α-magnesium chloride, +2.4% biaxial strain in the (0001) plane, other dimensions held by PBE+D2 → strain energy Es 6.600 meV/atom, mean in-plane normal stress in the tension-positive convention 1.824 GPa
ZnSiCl6 (P-3) by DFT (PBE) → average volume per atom 25.4 Å^3/atom